We ran PW6B95-D3(BJ)//ωB97X-D3(BJ) on the gas-phase protolysis MoH2Cp2 + CH3OH → MoH(CH3O)Cp2 + H2 (remark: the same calculation in ωB97M-V missed its lab check on transition metals' reaction enthalpies) and found that its ΔH of reaction at 298 K is 23.9 kJ/mol.
When the gas-phase reaction CoCl2 + H2 → CoHCl + HCl is calculated with ωB97M(2)//PBE0-D3(BJ) (remark: not checked against measurements), the enthalpy change of the reaction at 298 K is 151.6 kJ/mol.